With DFT-PBE, we obtain for CdHg3STe3 [Pmm2] (+0.75% uniaxial strain along [100]) a longest Te bond length in the first coordination shell of 2.900 Å and an avg. transverse strain ε_T of -0.244 %.
Calculations on MnTe [No. 63] (+2.4% uniaxial strain parallel to [010]) with DFT-PBEsol yield a longest Te bond length in the first coordination shell of 2.860 Å and an avg. transverse strain ε_T of -0.992 %.